With scalar-relativistic r²SCAN, we obtain for an isolated pair of neutral Ru and Re atoms (lowest electronic state found) a HOMO energy at 0.35 Å of -2.58 eV, a HOMO energy at 0.4 Å of -3.73 eV, a HOMO energy at 0.45 Å of -3.89 eV, a HOMO energy at 0.5 Å of -3.73 eV, a HOMO energy at 0.6 Å of -2.74 eV and a HOMO energy at 0.7 Å of -4.33 eV.

Calculations on the gas-phase reaction Cr(CO)5(SMe2) → Cr(CO)5 + Me2S with CCSD(T)//PBE0-D3(BJ) (remark: the program warned about an electronic state) yield a DH_298 (bond dissociation enthalpy) of 148.4 kJ/mol.